Calculated properties

GaCrTeO6 (P42nm) by r²SCAN+U => rms displacement at 298 K (Ga, c) 0.051 Å, rms displacement at 298 K (Ga, perpendicular to c) 0.061 Å, rms displacement at 298 K (Cr, c) 0.047 Å, rms displacement at 298 K (Cr, perpendicular to c) 0.054 Å, rms displacement at 298 K (Te, c) 0.042 Å, rms displacement at 298 K (Te, perpendicular to c) 0.048 Å
La2Rh3Si5 (Ibam) by r2SCAN meta-GGA => resistivity at 300 K (a) 160 μΩ cm, resistivity at 300 K (b) 120 μΩ cm, resistivity at 300 K (c) 86 μΩ cm
Na2ZnSiO4 (Pc) by r2SCAN meta-GGA => elastic constant (C44) 48.8 GPa, elastic constant (C55) 49.4 GPa, elastic constant (C66) 23.8 GPa, elastic constant (C15) 1.2 GPa, elastic constant (C25) 2.4 GPa, elastic constant (C35) -2.4 GPa
orthorhombic GeF2 (germanium(II) fluoride) (P212121) by r²SCAN and r²SCAN+rVV10 => static permittivity 18.4